tetragonal La2YNi2B2N3(100) surface (I4/mmm) (7.3 Å thick film) was studied in PBEsol, where its theoretical band gap equals 0.00 eV. TaIrAl (P-62m) was studied in HSE06, where its density of states within about 0.2 eV of the Fermi level equals 0.289 states/eV per atom. Within PBEsol, rhombohedral Cd2HgO3 (R-3m) is found to have a density of states within about 0.2 eV of the Fermi level of 0.141 states/eV per atom, a shear modulus (Hill average) of 12.35 GPa, a Young's modulus (Hill average) of 35.71 GPa, an elastic constant C11 of 131.5 GPa, an elastic constant C12 of 75.92 GPa and an elastic constant C13 of 94.13 GPa. Within r2SCAN, hexagonal Fr3As (P63/mmc) is found to have a volume of 52.8 Å³/atom. Within PBEsol+SOC, a neutral Sr vacancy in BaSrFe2O6 (P4/mmm) (40-atom cell) is found to have a density of states within about 0.4 eV of the Fermi level of 0.365 states/eV per atom, a net spin moment of the cell of 29.04 μB, a largest spin moment on one atom of 2.843 μB and a largest orbital moment on one atom, in size of 0.018 μB. The (001) surface of SrMg2Pt (Cmcm) (12.2 Å film) was studied in PET-MAD-S 1.6 (machine-learned potential), where its surface energy equals 0.71 J/m2. orthorhombic ZrSc7Si (Fmm2) was studied in HSE06, where its energy of formation equals -0.10 eV/atom. A neutral Al vacancy (site 3 of 6) in orthorhombic Ti4NiAgAl6 (Imm2) (24-atom cell, μi = μi(pure element)) was studied in PBEsol, where its defect formation energy equals 2.35 eV. tetragonal HfNbSn(001) surface (I4/mmm) (15.2 Å thick film) was studied in HSE06 (remark: doubtful: it includes the strain energy of another functional's geometry), where its surface energy equals 1.25 J/m2. The (11-20) surface of InAl4AsSb4 (R3m) (4.3 Å film) was studied in MS1, where its electron affinity equals 3.60 eV. Within vdW-DF2, a film, in (110) orientation, of TiTe4 (ca. 14 Å thick, outermost tellurium exchanged for sulfur) is found to have a work function of 5.08 eV. triclinic Al2Ga4N2P3As (P1) was studied in HSE06 (remark: doubtful: it includes the strain energy of another functional's geometry), where its energy of mixing from Ga6N2P3As and Al6N2P3As in the Cm structure equals 22.87 meV/atom. YMnAlS4 (Imma) was studied in r2SCAN+rVV10 (remark: not the ground state), where its largest spin moment on one atom equals 4.490 μB. A neutral native La interstitial in monoclinic La2NiAg (P21/m) (32-atom cell, μi = μi(pure element)) was studied in r2SCAN+SOC (remark: doubtful: it includes the strain energy of another functional's geometry), where its defect formation energy equals 1.36 eV. The (010) surface of Ca2AuGa (Amm2) (8.2 Å film) was studied in TM, where its density of states within about 0.2 eV of the Fermi level equals 0.850 states/eV per atom. Within r2SCAN, Sb at the Pb position in a sheet of CaPb2O2Cl2 (1 in every 10 substituted) (remark: doubtful) is found to have an electron affinity of 3.14 eV. Within MS-PBEl, tetragonal SrRh2Sn2(101) surface (I4/mmm) (12.3 Å thick film) is found to have a work function of 4.08 eV. Within r2SCAN, a neutral Hf vacancy (next to 1 Cu and 7 Zn) in monoclinic Hf6CuZn5 (C2/m) (24-atom cell, μi = μi(pure element)) is found to have a defect formation energy of 1.84 eV. A sheet of Ta2CrS6 (C2/m) (2 layers) was studied in HSE06+D3(BJ), where its density of states within about 0.2 eV of the Fermi level equals 0.214 states/eV per atom, its spin polarisation near the Fermi level equals -47.17 % and its largest spin moment on one atom equals 2.822 μB. A 2D sheet of trigonal ordered Ga0.5Al0.5Se0.5S0.5 (P-3m1) (number of layers: 2) was studied in rVV10, where its theoretical band gap equals 1.72 eV. hexagonal ordered SrZnGe0.5Sn0.5(11-20) surface (P-6m2) (8.9 Å thick film) was studied in LDA, where its ionization energy equals 3.70 eV. monoclinic ordered CsCu3STe0.5Se0.5 (Cm) was studied in LDA, where its theoretical band gap equals 1.49 eV. A neutral N interstitial in Ti2MoPd (Fm-3m) (32-atom cell, from the pure elements) was studied in SevenNet-l3i5 (machine-learned potential), where its defect formation energy equals -1.22 eV. Co at the Mg position in magnesium aluminate spinel (1 in every 8 substituted) was studied in HSE06, where its theoretical widest gap near the Fermi level equals 5.547 eV, its theoretical gap between filled and empty levels equals 5.547 eV, its net spin moment of the cell equals 3 μB and its largest spin moment on one atom equals 2.589 μB.